DFT results

| Crystal | System | Theory | Remark | Mean energy of formation per adsorbate from CH₄(g) and H₂(g) at 0.5 per nm² [eV] | Mean energy of formation per adsorbate from CH₄(g) and H₂(g) at 1.1 per nm² [eV] | Mean energy of formation per adsorbate from CH₄(g) and H₂(g) at 1.6 per nm² [eV] | Mean energy of formation per adsorbate from CH₄(g) and H₂(g) at 2.2 per nm² [eV] | Mean energy of formation per adsorbate from CH₄(g) and H₂(g) at 2.7 per nm² [eV] | Mean energy of formation per adsorbate from CH₄(g) and H₂(g) at 3.3 per nm² [eV] |
|---|---|---|---|---|---|---|---|---|---|
| cyclopentadienyl (Cp) adlayer on Ir(211) | lateral cell area: 1.82 nm² | r²SCAN+rVV10//rev-vdW-DF2 | not checked against measurements | 3.54 | 3.57 | 3.72 | 3.81 | 4.10 | 4.42 |